Simulation summary

θ-TaN, (Vac_{Ta}–Sn_{Ta}) defect complex, ground-state configuration along the migration path | DFT (PBEsol) (remark: a rival form or path lies close; not checked against measurements) | P_min, lowest principal value of the elastic dipole tensor Pij (P > 0 for expansion): -6.6 eV | second-largest principal component of the elastic dipole tensor (positive if the defect expands the lattice): 7.8 eV | elastic dipole tensor, max. principal value (> 0 for expansion): 7.8 eV
SiO₂(101) (α-cristobalite, single SiOH: 4.9 nm⁻²), C atom (in C13H17HfO4; bonded to H, O and 2 C) of the adsorbed product of the step O-Hf(MeCp)2(OMe)* + O3 → O-Hf(MeCp)(OMe)(MeCpO3)* (earlier: Hf(MeCp)2Me(OMe) binds at O-H and loses Me as CH4), adsorbed at a surface density of 0.61 × 10¹⁴ per cm² | HSE06 ΔSCF on r²SCAN+rVV10 geometries (remark: not checked against measurements; the product may have lower forms) | core-level C 1s binding-energy shift (relative to C bonded to H, 2 C and Hf in gaseous Hf(MeCp)2Me(OMe), a mean over 4 such atoms): 2.08 eV
cubic MgZn₇Se₈ [F4̄3m], Co_{Mg} defect, alloy with an ordered atomic arrangement | r²SCAN with HSE06 band edges (remark: less sure for a partly filled d or f shell; the host's gap may be too narrow; this method missed its lab check) | ε(0/-) − Ev: 2.35 eV | Ec − ε(0/-): 0.15 eV
bixbyite-phase Y₂O₃(111) after hydroxylation, with 3.1 OH/nm² in bridging positions, O atom (in C2H3O2; bonded to C, and to 2 Y of the surface) of reacted acetic acid (split into C2H3O2 (on Y) and H (on O)), adsorbed at a surface density of 0.52 × 10¹⁴ per cm² | r²SCAN ΔSCF on r²SCAN+rVV10 geometries (remark: its lab check passed, but had no case like this; other products may be lower) | BE(O 1s) relative to E_vac of the surface prior to adsorption (single-line experimental calibration): 535.88 eV | oxygen 1s core-electron binding energy shift (ΔCEBE) from the same level in the substrate: 2.99 eV | initial-state O 1s chemical shift referenced to the substrate signal: 1.78 eV | O 1s XPS shift due to final-state effects, measured from the substrate's own peak: 1.21 eV
amorphous In-Ga oxide (In:Ga = 2:1), O atom (neighbours Ga at 1.83 Å (which has 5 O), In at 2.03 Å (5 O), In at 2.14 Å (5 O)), defect-free, quenched sample 4, 1 eV broadening, energy scale calibrated to ZnO's measured peak | r²SCAN with half a core hole (remark: not checked against measurements; a learned potential made the glass) | absolute height of the 1st of 4 peaks in the oxygen K-edge absorption spectrum: 0.71 Mb | oxygen K-edge photoabsorption cross section at peak 2 of 4: 1.13 Mb | peak absorption cross section σ_peak at the oxygen K edge (3rd peak out of 4): 0.96 Mb | maximum cross-section of the 4th of 4 peaks in the O K-edge absorption spectrum: 0.40 Mb
hexagonal Re [P6₃/mmc], freestanding 0.48-nm-thick (101̄0)-oriented thin film, 4 atomic layers thick, both Re surface layers 0.80 Å above the subsurface layer as cut, current in the [0001] direction at 300 K | RPBE on rescaled r²SCAN geometries (remark: not checked against measurements) | ballistic conductance normalised to width: 6.96 G₀/nm | area-normalized ballistic conductance: 1.12 ×10¹⁵ S/m² | ballistic conductance per unit area relative to bulk: 0.751 | σ/σ_bulk in the constant relaxation time approximation with τ = τ_bulk: 0.667
Cu at the coincidence interface of Ir(111) with N-terminated wurtzite AlN(000-1), one solute atom per 0.77 nm², matched at 4:3 surface cells, rotated by 30°, AlN strained by 1% and 1% | r2SCAN meta-GGA (remark: this method missed its lab check; an idealized interface, with no sites tried inside the AlN; the fracture surfaces are metastable) | Rice-Wang change in cleavage work per impurity atom (negative when embrittling), impurity left on the Ir side of the cleaved interface: -1.31 eV | change in ideal work of separation per area, solute remaining on the Ir surface: -0.27 J/m2
β-Si₃N₄(101̄0) surface with 4.5 NH₂ groups and 4.5 NH groups per nm², etch step (*N)3SiF + HF(g) + NH3(g) → (*N)2SiF2 + *NH + NH3(g) (HF breaking the Si-N back bond, with NH3 as the proton's relay), computational cell spanning 1.32 nm² in the surface plane | r²SCAN+rVV10 (remark: not checked against measurements) | total binding energy of the two coadsorbed reactants relative to the free molecules and surface (negative if bound): -1.49 eV | E_rxn (non-interacting products minus non-interacting reactants): -0.41 eV | energy of reaction for the most favourable site examined, with reactants and products at infinite separation: -0.69 eV | reaction energy before product desorption (relative to isolated reactants): -0.86 eV
transition state of the gas-phase protolysis Sc(Me-amd)3 + CH3OH → Sc(Me-amd)2(CH3O) + HMe-amd, singlet path; HMe-amd: N,N'-dimethylacetamidine, Me-amd: N,N'-dimethylacetamidinate | ωB97X-D3(BJ) | length of the breaking Sc–N bond: 2.19 angstrom | Sc-N Mayer bond order (breaking bond): 0.61 | length of the breaking H–O bond: 1.08 angstrom | H-O Mayer bond order (breaking bond): 0.71 | Sc···O separation in the nascent bond: 2.20 angstrom | MBO of the forming Sc–O bond: 0.45
CoSi [P213], cleavage on the (110) plane, B20 structure, cut between atomic planes 0.39 Å apart, with Si outermost on both sides | r2SCAN meta-GGA | broken-bond density: 81.1 per nm² | P-wave modulus perpendicular to the plane: 426 GPa
a Si vacancy with added H near the interface of HfSiO4 on Si(001), 3.1 Å into the Si from interface 1, the upper (001) face of Si against HfSiO4 | HISS (remark: one site in one model; includes a wider rearrangement of the stack; the same calculation in HSE06 missed its lab check) | (0/-1) charge transition level above the Si VBM: 1.04 eV
gaseous SrCl2, name: strontium dichloride | binary-encounter-Bethe (BEB) theory on Hartree-Fock orbitals with an ωB97M-V threshold (remark: this method missed its lab check) | peak value of the total electron ionisation cross-section Q_ion: 11.1 Å²
*H₂O + *Cl → *HCl + *OH on the mixed Al/Ru-terminated RuAl(110) surface | harmonic transition-state theory on r²SCAN+rVV10//rev-vdW-DF2 (remark: the same calculation in rev-vdW-DF2 missed its lab check on barriers; the slab's lower magnetic state isn't used) | log10 of the forward reaction rate per site in s⁻¹ at unit coverages and 200 °C: 3.4 | log10 of the forward reaction rate per site in s⁻¹ at unit coverages and 300 °C: 5.0 | log10 of the forward reaction rate per site in s⁻¹ at unit coverages and 400 °C: 6.1 | log10 of the backward rate constant in site⁻¹ s⁻¹ at 300 °C and unit coverages: 11.5
ZB GaAs, (Vac_{As}–Be_{Ga}) defect complex, M_tot = 1 μ_B at q = -1, M_tot = 0 μ_B at q = -2 | r2SCAN meta-GGA (remark: one charge is never the lowest (negative U); the pair isn't bound at some charges; such energies were too low in their lab check) | optical ionization energy (vertical) for electron detrapping from charge -2: 0.44 eV | classical (Franck-Condon) emission energy for radiative hole capture at charge -2: 0.52 eV
amorphous In-Zn oxide (In:Zn = 1:2), In atom (bonded to 5 O at 2.06 to 2.31 Å), defect-free, quenched sample 5 | r2SCAN meta-GGA (remark: such values missed their lab check, which had only other elements; a learned potential made the glass; the sign means little, as η is near 1) | ¹¹⁵In quadrupolar coupling constant C_Q: 229 MHz | η (EFG): 0.97
fluorinated alpha-Al₂O₃ (0001) with 15.3 bridge-bonded F/nm², recoil ejection of O from the surface, cell 1.37 nm², 0 K, O lying 2.07 Å below the highest atom (4 O-Al bonds to the surface) recoiling with 20.51 eV at 25° from the outward normal, azimuth random and open, single trajectory | r²SCAN molecular dynamics | backward pull on the O atom 67.84 fs into the trajectory: 0.44 eV/Å | backward pull on the O atom 85.84 fs into the trajectory: -0.04 eV/Å | backward pull on the O atom 103.58 fs into the trajectory: 0.00 eV/Å
cubic RuSi [Pm3̄m], freestanding 1.86-nm-thick (110)-oriented thin film, 9-monolayer film, J ∥ [001], 300 K | r2SCAN meta-GGA (remark: not checked against measurements) | ballistic conductance normalised to width: 15.8 G₀/nm | area-normalized ballistic conductance: 0.660 ×10¹⁵ S/m² | ballistic conductance per unit area relative to bulk: 1.52 | σ/σ_bulk in the constant relaxation time approximation with τ = τ_bulk: 1.07
a-In–Ga–Zn–O with cation ratio In:Ga:Zn = 1:4:1, O atom (bonded to 2 Ga and 1 Zn at 1.83 to 2.07 Å), defect-free, melt-quenched sample 3 | r2SCAN meta-GGA (remark: such values missed their lab check; a learned potential made the glass) | ¹⁷O quadrupolar coupling constant C_Q: 5.93 MHz | η (EFG): 0.60
amorphous In-Ga oxide (In:Ga = 1:2), O atom (bonded to 1 In and 2 Ga; 3.28 Å from the defect) at an O vacancy holding two H (charge 0; as two H on metals; the missing O was bonded to 3 Ga; nearest metals Ga at 1.9 Å, Ga at 2.3 Å, Ga at 2.7 Å, Ga at 3.0 Å and Ga at 3.3 Å) | LAK on r²SCAN geometries (remark: such values missed their lab check; a learned potential made the glass; includes a lasting rearrangement of the glass) | ¹⁷O quadrupolar coupling constant C_Q: 6.05 MHz
aqueous cleavage of the Si-O bond of Si(OH)2-O in the ring Si(OH)2O(SiH2O)4 (a cluster model of SiO2) by F⁻ with NH4⁺, 3 additional explicit water molecules, 1 M preassociated etchant, associative pathway | ωB97M-V/C-PCM//B3LYP-D4 (remark: this method missed its lab check) | Gibbs free energy barrier at 25 °C (largest rise from the reactants or any preceding minimum): 55.8 kJ/mol | per-bond log10 TST rate (rate in s⁻¹) for 1 M preassociated etchant at T = 25 °C: 3.0
SiHCl₂/N(CH₃)₂-covered tetragonal WSi₂(112) (Si-terminated, 4.0 N(CH₃)₂/nm²), 1.24 nm² of surface per periodic cell | r²SCAN+rVV10//rev-vdW-DF2 (remark: the same calculation in rev-vdW-DF2 missed its lab check on clean surfaces) | formation energy (gas-phase references: HCl, SiH₄, H₂): -2.19 eV
baddeleyite (ZrO₂), Cu_{Zr} defect, M_tot = 1 μ_B at q = -2, M_tot = 0 μ_B at q = -3 | HISS (remark: such values missed their lab check) | vertical PL energy, conduction band electron captured by the defect at q = -2: 0.17 eV | optical ionization energy (vertical) for electron detrapping from charge -3: 2.57 eV
amorphous Ga-Zn oxide (Ga:Zn = 1:5), mean spectrum of 56 random O atoms, defect-free, 1 eV broadening, energy scale calibrated to ZnO's measured peak | r²SCAN with a full core hole (remark: not checked against measurements; a learned potential made the glass) | O K-edge XAS cross section at the maximum of the sole peak: 1.00 Mb
monoclinic (P21/c) Hf0.75Zr0.25O2 with Ge on 6.25% of the cation sites, stress-free, one quasi-random Hf23Zr7Ge2O64 cell | DFT (PBEsol) (remark: not checked against measurements) | calculated band gap Eg (counting any defect levels): 3.5 eV
a-HfO₂ (6.7 F/nm²), F atom (bonded to 4 Hf of the surface) of reacted NF3 (split into NO (with O from the slab, with no bond to the surface) and 3 × F (on Hf)), adsorbed at a surface density of 0.84 × 10¹⁴ per cm² | r²SCAN+rVV10 (remark: one small patch, and a learned potential made the glass; the surface is metastable, as it has a lower form; other products may be lower) | shortest adsorbate–surface F–Hf distance: 2.16 angstrom | d_max(F–Hf_surf): 2.72 angstrom | z − z(top heavy atom of the adsorbate-free surface): -3.5 angstrom
PH3 adsorbed on AlN(0001), with OH on three in four of the top Al atoms and H2O on the rest, coverage 1.00 per nm², intact | r²SCAN+rVV10 (remark: the slab has an unscreened polarization field; the surface is metastable, as it has a lower form) | adsorbate charge state from Bader charge analysis (net charge, electron gain negative): 0.03 e | adsorbate-induced shift of the vacuum level: -0.15 eV
A-type La₂O₃, (Oᵢ–Ge_{La}) defect complex, charge +2, spin 1/2, about C1 symmetry, nucleus: La with 7 O at 2.31 to 2.72 Å, 3.64 Å from the atom with the most spin | DD-PBE0 on HSE06 geometries (remark: the isotropic part lacks core polarization) | isotropic HFCC for lanthanum-139: 12.4 MHz | anisotropic ¹³⁹La hyperfine coupling constant b (A∥ = a + 2b): 8.53 MHz
a-In–Ga–Zn–O with cation ratio In:Ga:Zn = 3:2:1, In atom (bonded to 5 O; 3.85 Å from the defect) at interstitial H (charge -1; as H on metal; nearest metals Zn at 1.8 Å, In at 1.8 Å, In at 2.7 Å, Zn at 3.3 Å and Zn at 3.3 Å) | r2SCAN meta-GGA (remark: such values missed their lab check, which had only other elements; a learned potential made the glass; usually not the lowest form at this charge) | ¹¹⁵In quadrupolar coupling constant C_Q: 238 MHz | η (EFG): 0.64
In-Zn-O in the amorphous phase (In:Zn at. ratio 1:3), O atom (neighbours Zn at 1.87 Å (which has 4 O), Zn at 1.88 Å (4 O), Zn at 1.93 Å (4 O); 2.94 Å from the defect) at an O vacancy (charge 0; the missing O was bonded to 2 In and 1 Zn; nearest metals In at 2.0 Å, In at 2.1 Å, Zn at 2.6 Å, Zn at 2.8 Å and Zn at 3.4 Å) | r2SCAN meta-GGA (remark: not checked against measurements; a learned potential made the glass; it may ionize in a larger cell; with the core hole its sign may differ) | initial-state O 1s core-level binding energy shift relative to the O average in the defect-free film: -0.43 eV | defect-induced initial-state shift in the O 1s binding energy of the same atom: 0.22 eV
COH adsorbed on Al-terminated D023-ZrAl₃(110) | optB88-vdW//rev-vdW-DF2 (remark: the same calculation in rev-vdW-DF2 missed its lab check) | formation energy (gas-phase references: CH₄, H₂O, H₂): 2.26 eV
4H-SiC, C vacancy defect complexed with Si-site vanadium, on the hexagonal C and hexagonal Si sites, net moment 1 μB at charge 0 and 0 μB at charge -1 | r2SCAN meta-GGA (remark: the spin is unsure; this method missed its lab check) | ε(0/-) − Ev: 1.27 eV | Ec − ε(0/-): 1.33 eV
isolated slab of 4 cation layers cleaved from bulk Fm-3m fluorite CeO₂ parallel to (100), adsorbate-free | r²SCAN+rVV10 (remark: not checked against measurements) | average surface M–O_2c bond length: 2.17 angstrom | average Bader charge of 2-fold coordinated surface O: -1.12 e | average surface M–O_4c bond length: 2.37 angstrom | average Bader charge of 4-fold coordinated surface O: -1.22 e